crystal; space group; case; method; remark; result
aqueous [Ru(C2HO4)(H2O)5]⁺; -; "octahedral, singlet, ligand bound by 1 carboxyl O, protonated at carboxyl O; ligand, in any protonation state: oxalate"; ωB97M-V/SMD//B3LYP-D4 with no outer waters; -; "Ru–O(carboxyl) Wiberg bond index 0.35; WBI_min(Ru–OH2) 0.27; WBI_max(Ru–OH₂) 0.31"
dissociation of adsorbed (CH₃)₃CNH₂ into adsorbed CH₃C(CH₂)(CH₃)NH₂ and H on the Ir(111) surface precovered with 1.9 MeCp ligands per nm²; -; 1.61 nm² surface supercell; r2SCAN+rVV10//rev-vdW-DF2; "the same calculation in rev-vdW-DF2 missed its lab check on clean surfaces' barriers; any barrier to entering the layer is left out"; transition-state energy relative to the gas-phase reactant -0.71 eV
monoclinic HfO2; P21/c; Sn on Hf's site next to Ta on Hf's site, net spin 0 μB at charge -1 and 1 μB at charge -2, in a metastable form at charge -1; HISS; such values missed their lab check; "E(q = -1, Req of q = -2) − E(q = -1, Req of q = -1) 0.97 eV; Huang–Rhys factor in charge state -1, starting from the geometry of charge state -2 18; effective phonon energy ħΩ in charge state -1, along the -1/-2 configuration coordinate 47 meV; E(q = -2, Req of q = -1) − E(q = -2, Req of q = -2) 0.96 eV; Huang–Rhys factor in charge state -2, starting from the geometry of charge state -1 18; effective phonon energy ħΩ in charge state -2, along the -1/-2 configuration coordinate 45 meV"
tetragonal Al₃Ta (tantalum trialuminide); I4/mmm, tetragonal; Ta substituting for Al and paired with an Al self-interstitial, most stable configuration found, D0_22 phase; r2SCAN + dilute-defect thermodynamics; not checked against measurements; "Arrhenius formation energy at 300 °C at exact stoichiometry 5.46 eV; Arrhenius formation energy at 300 °C in Ta-rich material (0.2 at.% excess Ta) 4.40 eV"
4H-carborundum; P6₃mc, hexagonal; Nb_Si, 4H polytype, charge 0, spin 1/2, on the quasi-cubic site of Si, about C1 symmetry, nucleus: Nb with 4 C at 2.02 to 2.12 Å, part of the defect and with the most spin; r2SCAN on HSE06 geometries; not fully relaxed; atomic spin population (Voronoi partitioning) 0.666 electrons
loss of one H atom from adsorbed H₂O to the Mo(321) surface, leaving OH* and H*, at a bromine precoverage of 7.2 atoms per nm²; -; 1.11 nm² surface supercell; rev-vdW-DF2; "this method missed its lab check on clean surfaces' barriers; any barrier to entering the layer is left out"; transition-state energy relative to the gas-phase reactant -0.17 eV
MoP; P-6m2; dissolved Rh, rich limits set by the pure elements or spontaneous vacancies, ignoring other compounds; PBEsol on r2SCAN geometries; the same calculation in r2SCAN missed its lab check; "equilibrium Ea for Mo-vacancy-assisted diffusion from the ground-state site, Mo-rich 6.14 eV; activation energy for Mo-vacancy-mediated diffusion at equilibrium under P-rich conditions, referenced to the most stable site 4.62 eV"
amorphous In-Zn oxide (In:Zn = 2:1); -; "O atom (bonded to 3 In and 1 Zn; 3.83 Å from the defect) at interstitial H (charge -1; as a hydroxyl; nearest metals In at 2.4 Å, In at 2.6 Å, Zn at 2.7 Å, Zn at 2.7 Å and In at 2.8 Å)"; LAK on r2SCAN geometries; "such values missed their lab check; a learned potential made the glass; it may ionize in a larger cell; metals trap two of the electrons, and in HSE06 such forms are almost never as stable as charge +1"; C_Q(¹⁷O) 2.03 MHz
non-crystalline In-Zn oxide of metal composition In:Zn = 1:3; -; "O vacancy holding one H (charge -1; with two electrons trapped on metals)"; r²SCAN; "not checked against measurements; a learned potential made the glass; without the cell's charged background, about 0.2 eV higher per unit of positive charge; with the core hole its sign may differ; most sites may ionize in a larger cell; some sites aren't minima in HSE06; some sites include a lasting rearrangement of the glass; most sites are probably less stable than at charge +1"; "average over 27 defect sites of the mean initial-state O 1s core-level binding-energy shift of O atoms within 4 Å of the defect, relative to the same atoms without the defect -0.08 eV; initial-state O 1s core-level shift (CLS) in binding energy, averaged over O within a 4 Å radius of the defect versus the same atoms in the pristine host, lowest among 27 defect sites -0.18 eV; maximum over 27 defect sites of the mean initial-state O 1s core-level binding-energy shift of O atoms within 4 Å of the defect, relative to the same atoms without the defect 0.09 eV"
(001) facet of SnF₄; -; reaction Sn(OCH3)* + F* + Si(CH3)3(OCH3)(g) → Sn(OCH3)2* + SiF(CH3)3(g) at a top Sn atom (originally bonded to 6 F), surface unit cell of 1.65 nm²; RPBE//r2SCAN+rVV10; not checked against measurements; reaction energy of ligand uptake -0.21 eV
(101̄0) facet of LaCl₃; -; reaction La(HCOO)2* + Cl* → La vacancy + LaCl(HCOO)2(g) at a top La atom (originally bonded to 8 Cl), surface unit cell of 1.96 nm²; ωB97M-V//r2SCAN+rVV10; not checked against measurements; E_des(etch product) 5.45 eV
a-CaMgSi₂O₆; -; reaction Mg-O + HF → Mg-F + H-O of one molecule with one Mg-O bond, at one 1.92 Å bond picked for a low transition state, with the attacked Mg bonded to 5 O, and the leaving O to 1 Si, 1 Mg and 1 Ca at angles of 119° and 131° to the bond; PBE0-D3(BJ) on r2SCAN+rVV10 geometries; "a learned potential made the glass; the molecule falls apart with no barrier; the attacked bond doesn't fully break"; calculated Γ-point electronic gap of the cell in the reaction's final state 6.67 eV
the third transition state in the aqueous cleavage of the Si-H bond of Si(OSiH3)(SiH3)2-H (a cluster model of silicon's native oxide) by HF with H3O⁺; -; "3 further explicit waters, etchant at 1 mol/L, its parts already together, associative path; at this point: Si-H breaks and H transfer"; B3LYP-D4/C-PCM; -; "internuclear distance of the scissile Si–H bond to the leaving group 1.744 Å; magnitude of the imaginary frequency ν‡ 826 cm^-1"
hexagonal NbSi₂ (niobium disilicide); P6₂22, hexagonal; C40 structure, uniaxial tension along [0001], all other stress components relaxed; RPBE; "not checked against measurements; in r2SCAN an instability sets in before the peak"; ε_eng at peak tensile stress 20 %
sapphire (aluminum(III) oxide); -; (Mg_Al–Zn_Al) defect complex, charge 0, spin 1, about C1 symmetry, nucleus: Mg with 6 O at 1.93 to 2.07 Å, part of the defect, 1.99 Å from the atom with the most spin; PBEsol on HSE06 geometries; -; "²⁵Mg nuclear quadrupole coupling constant -3.54 MHz; atomic spin population (Voronoi partitioning) -0.002 electrons"
Si₂H₆(ads) → SiH₃SiH₂(ads) + H(ads) on Si-terminated TaSi₂(101̄2), CH₃-precovered at 7.9 nm⁻²; -; 1.53 nm² surface supercell; harmonic transition-state theory on optB88-vdW//rev-vdW-DF2; "the same calculation in rev-vdW-DF2 missed its lab check on clean surfaces' barriers; the layer has a lower arrangement that the search missed; the layer rearranges into a higher form than its reference, and a lower one may exist; the barrier may be too low, as DFT didn't follow the whole path; any barrier to entering the layer is left out"; common logarithm of the reaction probability per surface collision from the gas phase at 300 °C, layer blocking not included -5.4
fluorinated m-ZrO₂(1̄11), F areal density 18.0 × 10¹⁴ cm⁻²; -; ligand transfer F* + In(CH3)3 → CH3* + InF(CH3)2, which hands CH3 to a top Zr atom (originally bonded to 5 F and 3 O), surface unit cell of 1.33 nm²; rev-vdW-DF2//r2SCAN+rVV10; "r2SCAN+rVV10 missed its lab check on barriers; a lower path may exist; a more strongly bound state lies off this path; the starting site has a lower form; the surface is metastable, as it has a lower form"; overall energy barrier, desorption included (largest energy rise from any state to any later state) 1.41 eV
interstitial O at the interfaces of SiO₂ on both polar surfaces of GaN; -; 0.2 Å into the GaN from interface 1, the Ga face, (0001), of GaN against SiO2, bonded to 4 Ga at charge +2, bonded to 3 Ga at charge -2; HSE; "one site in one model; includes a wider rearrangement of the stack; the defect moves or rebonds away from this site; its depth differs with its charge; this method missed its lab check"; "ε(+1/0) − E_VBM, a-SiO₂ 2.38 eV; separation between the amorphous SiO₂ conduction-band edge and the +1/0 trap level, EC − Et 5.09 eV"
amorphous InGaZnO₄ with 6.9 OH/nm²; -; "band of the C-C stretch of CH3 bonded to C (mixed with the rock of CH3 bonded to C; the lower in wavenumber of 2 such; 2 modes per cell) at the reacting site after the step O-H* + Si(OEt)4 → O-Si(OEt)3* + EtOH, 1.2 nm² supercell"; GGA-PBEsol; "not checked against measurements; one small patch, and a learned potential made the glass; the product may have lower forms; rough, from few k-points"; integrated IR absorption intensity per cell, summed over both in-plane polarisations 130 km/mol
the reaction SiH2Cl2* → SiHCl2* + H* on Si-terminated NiSi2(111) precovered with 15.6 Ni per nm²; -; 1.15 nm² cell; harmonic transition-state theory on rev-vdW-DF2; this method missed its lab check on clean surfaces' barriers; "log10 of the reverse rate coefficient in s⁻¹ per surface site at 300 °C, for unit coverages of the reacting species 13.1; log10 of the reaction probability per gas-surface collision at 300 °C 0.0"
(001)-oriented polar orthorhombic Hf₀.₅Zr₀.₅O₂ (space group Pca2_1) between short-circuited titanium-terminated TiN(111) electrodes; -; 8 cation planes thick, ordered alloy, rock-salt TiN strained to fit the film, abrupt single-domain model, polarization counted from cubic fluorite, with 1/2 O added and 1/2 H added for each outermost cation at its top interface, polarized away from the top interface, planes counted from the interface that the polarization points away from; r2SCAN+rVV10; "not checked against measurements; the film became distorted at an interface"; "out-of-plane polar shift between the cation and anion sublattices at cation layer 1 0.29 Å; out-of-plane polar shift between the cation and anion sublattices at cation layer 2 0.26 Å; out-of-plane polar shift between the cation and anion sublattices at cation layer 3 0.27 Å; out-of-plane polar shift between the cation and anion sublattices at cation layer 4 0.27 Å; out-of-plane polar shift between the cation and anion sublattices at cation layer 5 0.27 Å; out-of-plane polar shift between the cation and anion sublattices at cation layer 6 0.27 Å"
GaF₃(011̄2) slab with one more GaF₃ unit; -; reaction Ga* + 3 F* + 2 HNMe2(g) → GaF(NMe2)2(g) + 2 HF(g) at the added Ga atom (originally bonded to 6 F), surface unit cell of 2.01 nm²; HSE06-D3(BJ)//r2SCAN+rVV10; r2SCAN+rVV10 missed its lab check on which materials etch; overall reaction energy, normalised to the number of atoms removed 3.16 eV
CF2 adsorbed on bare Ni(100); -; coverage 1.04 per nm², intact; r2SCAN+rVV10; at best metastable, as a reacted form is lower in r2SCAN+rVV10; "slab deformation energy 0.08 eV; adsorbate contribution to the deformation energy 0.09 eV; interaction energy between the deformed adsorbate and the deformed surface -3.04 eV; non-local van der Waals contribution to the adsorption energy -0.21 eV; ZPE change on adsorption 0.06 eV; highest adsorbate harmonic frequency 1047 cm^-1"
reaction H2* → 2 H* on Si-terminated CoSi2(111) precovered with 10.8 H per nm²; -; 1.12 nm² surface supercell; harmonic transition-state theory on rev-vdW-DF2; this method missed its lab check on clean surfaces' barriers; "log10 of the forward rate constant in s⁻¹ at 200 °C 0.5; log10 of the forward rate constant in s⁻¹ at 300 °C 2.1; log10 of the forward rate constant in s⁻¹ at 400 °C 3.2; log10 of the reverse rate coefficient in s⁻¹ per surface site at 300 °C, for unit coverages of the reacting species 1.0; common logarithm of the reaction probability per surface collision from the gas phase at 300 °C, layer blocking not included -9.7"
La_Hf in the Mo(110)/m-HfO₂(010)/Mo(110) stack; -; in m-HfO₂, 8.0 Å from the outermost atomic plane of the electrode at interface 1, coordinated by 7 O, 9.4×10¹³ cm⁻²; HSE; one site in one model; "defect charge q for the Fermi level at that of the electrode -1 e; number of electrons the electrode gains from the defect, from Bader analysis -0.26; nearest-neighbour distance of the La atom (La–O) 2.220 Å; Bader charge on La 2.18 e"
reaction Ti(N(CH3)2)2(HCl)N* → Ti(N(CH3)2)2N* + HCl* on N/Ti-terminated TiN(100); -; -; harmonic transition-state theory on optB88-vdW//rev-vdW-DF2; "the same calculation in rev-vdW-DF2 missed its lab check on barriers; only an estimate, as no saddle converged; a reactant or product has no intact minimum"; "log10 of the forward rate constant in s⁻¹ at 200 °C 5.8; log10 of the forward rate constant in s⁻¹ at 300 °C 6.8; log10 of the forward rate constant in s⁻¹ at 400 °C 7.5"
Ru (elemental ruthenium); P6₃/mmc, hexagonal; ordered alloy formed by replacing 1 out of every 16 Ru atoms with Se, neutral Ru15Se cell of symmetry Pm; RPBE; -; "average lattice constant a (per host unit cell) 2.740 Å; average c-axis length normalized to the host unit cell 4.357 Å"
polar orthorhombic (Pca21) Hf0.5Zr0.5O2 with Ca on 6.25% of the cation sites and compensating vacancies on 3.12% of the O sites; -; (111) film at 0% biaxial strain, one quasi-random Hf15Zr15Ca2O62 cell, uniform polarization reversal with the polar and spacer layers swapping roles; HSE06 on r2SCAN+rVV10 geometries; -; calculated energy gap (at the transition state) 5.29 eV
Si (elemental silicon); -; (Al_Si–S_Si) defect complex, M_tot = 0 μ_B at q = +1, M_tot = 1 μ_B at q = 0; DD-r2SCAN; such values missed their lab check; "luminescence band width at 0 K for capture of an electron by the defect with charge +1 0.03 eV; emission FWHM at 0 K for hole capture in charge state 0 0.16 eV"
N on O's site in amorphous Ga-Zn oxide (Ga:Zn = 1:5); -; mean over sites; r²SCAN; "a learned potential made the glass; not checked against measurements, and a related check on crystals missed"; incorporation energy of ½N₂ into the O vacancy (initial charge +2, final charge -1, Fermi energy at the CBM, negative if exothermic) 0.00 eV
bare cubic TaN(100), distorted; -; Si atom (bonded to 2 H and 2 Cl, and to N of the surface) of intact adsorbed SiH2Cl2, coverage 0.65 per nm²; PBEsol ΔSCF on r2SCAN+rVV10 geometries; "not checked against measurements; the thin slab distorts; the surface is metastable, as it has a lower form; the slab is probably too thin, so it may be 0.4 eV off; at best metastable, as a reacted form is lower"; work-function-corrected Si 2p3/2 BE shift (adsorbate-free surface Φ added) relative to Si coordinated by 2 H and 2 Cl in gas-phase SiH₂Cl₂ -3.29 eV
amorphous InGaZnO_x (In/Ga/Zn molar ratio 5/1/6); -; O atom (bonded to 3 In and 1 Zn at 2.08 to 2.40 Å), defect-free quenched configuration #7; r2SCAN with semicore states; "such values missed their lab check; a learned potential made the glass"; C_Q(¹⁷O) 3.60 MHz